A Zn atom (bonded to 4 O; 2.73 Å from the defect) at interstitial H (charge -1; as H on metal; nearest metals Zn at 1.7 Å, Ga at 1.7 Å, Zn at 2.7 Å, Ga at 3.2 Å and Ga at 3.2 Å) in amorphous InGaZnO4 (a-InGaZnO4) was studied in r²SCAN (remark: such values missed their lab check; a learned potential made the glass; usually not the lowest form at this charge), where its ⁶⁷Zn quadrupolar coupling constant C_Q equals -21.0 MHz and its EFG asymmetry parameter η equals 0.16.
A Zn atom (bonded to 4 O at 1.93 to 2.01 Å) in amorphous 1:1:2 indium-gallium-zinc oxide (quenched structure 6, no defects) was studied in LAK on r2SCAN geometries (remark: such values missed their lab check; a learned potential made the glass), where its ⁶⁷Zn quadrupolar coupling constant C_Q equals 23.6 MHz.
A Zn atom (bonded to 4 O; 3.86 Å from the defect) at an O vacancy (charge +2; the missing O was bonded to 1 Ga and 2 Zn; nearest metals Zn at 2.5 Å, Zn at 2.5 Å, Ga at 2.9 Å, Ga at 3.1 Å and Ga at 3.4 Å) in a-GaZnO (Ga:Zn = 1:2) was studied in LAK on r2SCAN geometries (remark: such values missed their lab check; a learned potential made the glass; includes a lasting rearrangement of the glass), where its ⁶⁷Zn quadrupolar coupling constant C_Q equals 29.0 MHz.
Within LAK on r2SCAN geometries, a Zn atom (bonded to 4 O at 1.91 to 2.06 Å) in amorphous In-Zn oxide (In:Zn = 1:1) (defect-free, quenched sample 2) (remark: such values missed their lab check; a learned potential made the glass) is found to have a ⁶⁷Zn quadrupolar coupling constant C_Q of -12.9 MHz.
Within r²SCAN, a Zn atom (bonded to 5 O; 3.61 Å from the defect) at an O vacancy holding one H (charge -1; as H on metal; the missing O was bonded to 3 In and 1 Ga; nearest metals Ga at 2.0 Å, In at 2.3 Å, In at 2.3 Å, In at 2.8 Å and Zn at 3.5 Å) in amorphous 3:2:1 indium-gallium-zinc oxide (remark: such values missed their lab check; a learned potential made the glass; it may ionize in a larger cell; metals trap two of the electrons, and in HSE06 such forms are almost never as stable as charge +1; includes a lasting rearrangement of the glass) is found to have a ⁶⁷Zn quadrupolar coupling constant C_Q of 29.4 MHz and an EFG asymmetry parameter η of 0.82.
A Zn atom (bonded to 4 O; 2.85 Å from the defect) at interstitial H (charge -1; as H on metal; nearest metals In at 1.8 Å, Ga at 1.8 Å, Zn at 2.8 Å, Ga at 3.0 Å and In at 3.1 Å) in amorphous In-Ga-Zn oxide (In:Ga:Zn = 2:3:1) was studied in r²SCAN (remark: such values missed their lab check; a learned potential made the glass; usually not the lowest form at this charge), where its ⁶⁷Zn quadrupolar coupling constant C_Q equals -27.1 MHz and its EFG asymmetry parameter η equals 0.62.
Within LAK on r2SCAN geometries, a Zn atom (bonded to 4 O; 2.56 Å from the defect) at interstitial H (charge +1; as a hydroxyl; nearest metals Ga at 2.5 Å, Zn at 2.6 Å, In at 2.7 Å, Zn at 2.8 Å and In at 3.0 Å) in amorphous 2:1:1 indium-gallium-zinc oxide (remark: such values missed their lab check; a learned potential made the glass; includes a lasting rearrangement of the glass) is found to have a ⁶⁷Zn quadrupolar coupling constant C_Q of 32.1 MHz.
Within LAK on r2SCAN geometries, a Zn atom (bonded to 4 O at 1.92 to 2.00 Å) in amorphous 1:4:1 indium-gallium-zinc oxide (quenched structure 2, no defects) (remark: such values missed their lab check; a learned potential made the glass) is found to have a ⁶⁷Zn quadrupolar coupling constant C_Q of -11.8 MHz.
Within r²SCAN, a Zn atom (bonded to 4 O; 3.85 Å from the defect) at an O vacancy holding one H (charge -1; as H on metal; the missing O was bonded to 1 In and 3 Zn; nearest metals Zn at 1.9 Å, Zn at 2.0 Å, Zn at 2.1 Å, In at 2.1 Å and Zn at 3.0 Å) in a-InZnO (In:Zn = 1:3) (remark: such values missed their lab check; a learned potential made the glass; it may ionize in a larger cell; metals trap two of the electrons, and in HSE06 such forms are almost never as stable as charge +1) is found to have a ⁶⁷Zn quadrupolar coupling constant C_Q of 34.8 MHz and an EFG asymmetry parameter η of 0.69.
A Zn atom (bonded to 5 O at 1.91 to 2.22 Å) in amorphous 1:3:2 indium-gallium-zinc oxide (quenched structure 3, no defects) was studied in r2SCAN with semicore states (remark: such values missed their lab check; a learned potential made the glass), where its ⁶⁷Zn quadrupolar coupling constant C_Q equals -17.7 MHz.
A Zn atom (bonded to 5 O; 2.85 Å from the defect) at interstitial H (charge +1; as a hydroxyl; nearest metals Ga at 2.4 Å, Ga at 2.5 Å, Zn at 2.8 Å, Zn at 2.9 Å and Zn at 3.3 Å) in a-GaZnO (Ga:Zn = 2:1) was studied in HSE06 on r2SCAN geometries (remark: such values missed their lab check; a learned potential made the glass; includes a lasting rearrangement of the glass), where its ⁶⁷Zn quadrupolar coupling constant C_Q equals 18.4 MHz.
A Zn atom (bonded to 5 O at 2.01 to 2.30 Å) in amorphous 1:2:1 indium-gallium-zinc oxide (quenched structure 1, no defects) was studied in r2SCAN with semicore states (remark: such values missed their lab check; a learned potential made the glass; the sign means little, as η is near 1), where its ⁶⁷Zn quadrupolar coupling constant C_Q equals -21.0 MHz.